Calculated properties

Ba2CaTe3 (No. 70) by r²SCAN+rVV10 shifted to the HSE06 gap -> calculated absorption onset relative to the band gap 0.51 eV, direct absorption onset at α = 10 μm⁻¹ 2.94 eV, direct optical absorption coefficient α at λ = 589 nm 0.00 per μm, ideal solar cell efficiency for a 0.5 μm thick absorber with direct absorption only 6.7 %
BiFe2CmO6 (No. 26) by r²SCAN+U -> distance between the nearest iron and oxygen atoms 2.01 Å, distance between the nearest bismuth and oxygen atoms 2.27 Å, minimum Cm–O interatomic distance 2.33 Å
HfVCo (No. 38) by r²SCAN -> volume 14.6 Å3/atom
Hf2CAs (No. 160) by r²SCAN -> electronic density of states at the Fermi level N(EF) 0.46 per eV per atom
Zr6Ge2B (No. 189) by r²SCAN -> unscreened Drude plasma energy 2.82 eV, lowest principal unscreened plasma frequency 2.01 eV, energy of the lowest plasmon mode 17.44 eV, plasmonic quality factor −ε1/ε2 at 633 nm 0.14, αs (opaque sample) 47 %, T_vis of a 10 nm film 27 %
K2CaMnI6 (No. 148) by r²SCAN+U+rVV10 -> VB1–VB2 splitting in the spin channel of the VBM 0.00 eV
manganese(II) fluoride (No. 60) by r²SCAN+U -> shear modulus G 25.4 GPa, Young's modulus 68.9 GPa, transverse contraction ratio 0.36, calculated density 3.99 g/cc, bulk modulus B 79.7 GPa, universal elastic anisotropy index 1.1 [observed: density 3.99 g/cm³ (orthorhombic high-pressure phase (II), X-ray density, X-ray diffraction); MnF2 (rutile, P42/mnm): shear modulus 30.84 GPa (298 K, Hill average from single-crystal elastic constants, resonance), Poisson's ratio 0.346 (298 K, Hill average from single-crystal elastic constants, ultrasonic pulse), bulk modulus 87.99 GPa (298 K, adiabatic, Hill average from single-crystal elastic constants, resonance)]
TiNb2AuN (P4/mmm) by r²SCAN -> plasma frequency 2.83 eV, vF,rms 3.10 ×10⁵ m/s, electrical resistivity times electron MFP 20.5 ×10⁻¹⁶ Ω m², lowest plasma frequency ωp 2.65 eV, plasma frequency along the direction where it is highest 2.92 eV, ρλ along the most favorable axis 19.7 ×10⁻¹⁶ Ω m²
Y4CuC2S (No. 187) by r²SCAN -> electronic density of states at the Fermi level N(EF) 0.28 per eV per atom
DyNi4Cd (No. 216) by r²SCAN -> shear modulus G 68.8 GPa, Young's modulus 179 GPa, transverse contraction ratio 0.30, calculated density 10.1 g/cc, bulk modulus B 148 GPa, universal elastic anisotropy index 0.11
Zr3Ti3NiAs2 (No. 189) by r²SCAN -> plasma frequency 1.95 eV, vF,rms 1.85 ×10⁵ m/s, electrical resistivity times electron MFP 26.4 ×10⁻¹⁶ Ω m², lowest plasma frequency ωp 1.63 eV, plasma frequency along the direction where it is highest 2.48 eV, ρλ along the most favorable axis 16.3 ×10⁻¹⁶ Ω m²
LiGa(PO4)F (No. 2) by HSE06 -> calculated E_gap 6.67 eV
Mg7(HPO4)4(PO4)2 (No. 2) by r²SCAN -> shear modulus G 60.7 GPa, Young's modulus 153 GPa, transverse contraction ratio 0.26, calculated density 2.97 g/cc, bulk modulus B 105 GPa, universal elastic anisotropy index 0.22
LaY2Ag2Al7 (No. 166) by r²SCAN -> Vzz(La) 5.28 ×10²¹ V/m², ηQ(La) 0.00, magnitude of e²qQ/h at the La site 26.3 MHz, highest-frequency La NQR line 5.63 MHz, Vzz(Y) 0.91 ×10²¹ V/m², ηQ(Y) 0.00
CaLaNi10 (No. 47) by r²SCAN -> heat of formation -0.16 eV/atom
Er3BeCrS7 (P63) by r²SCAN -> Vzz(Be) 0.113 ×10²¹ V/m², ηQ(Be) 0.00, magnitude of e²qQ/h at the Be site 0.144 MHz, highest-frequency Be NQR line 0.072 MHz, Vzz(Cr) -1.09 ×10²¹ V/m², ηQ(Cr) 0.00
K2CdFeF6 (No. 139) by r²SCAN+U -> volume 15.4 Å3/atom
EuB5O7F3 (No. 36) by r²SCAN -> electron DOS effective mass 0.40 m_e, conduction band effective density of states Nc at 300 K 6.3e+18 cm⁻³, ΔE to next CB (same spin) 0.81 eV, energy separation to the opposite-spin conduction band minimum 0.13 eV, DOS effective mass m*_DOS (holes) 35 m_e, valence-band effective DOS at 300 K 5.2e+21 cm⁻³
ZrWAl (No. 74) by r²SCAN -> plasma frequency 4.05 eV, vF,rms 3.84 ×10⁵ m/s, electrical resistivity times electron MFP 12.6 ×10⁻¹⁶ Ω m², lowest plasma frequency ωp 3.91 eV, plasma frequency along the direction where it is highest 4.18 eV, ρλ along the most favorable axis 12.2 ×10⁻¹⁶ Ω m²
TiAsTe4 (No. 12) by r²SCAN+rVV10 -> absorptive part ε2 of the interband dielectric function averaged from 800 to 2500 nm 26
LaCu6Ga6 (No. 71) by r²SCAN -> unscreened Drude plasma energy 5.42 eV, lowest principal unscreened plasma frequency 5.03 eV, energy of the lowest plasmon mode 14.25 eV, plasmonic quality factor −ε1/ε2 at 633 nm 0.13, αs (opaque sample) 34 %, T_vis of a 10 nm film 15 %
LiThBr5 (No. 15) by r²SCAN+rVV10 -> heat of formation -1.81 eV/atom
Ba2InSnS5 (No. 36) by r²SCAN+rVV10 (remark: metallic, and in good metals electrons carry most of the heat) -> bulk-to-shear modulus ratio 2.00, vl 3.91 km/s, sound velocity vT (shear mode) 2.14 km/s, Debye velocity 2.39 km/s, TD 239 K, minimum phonon thermal conductivity 0.51 W m-1 K-1
Mg8RhSn2 (No. 71) by r²SCAN -> mean Mg Bader volume 7.9 Å³, mean Rh Bader volume 62.2 Å³, mean Sn Bader volume 54.0 Å³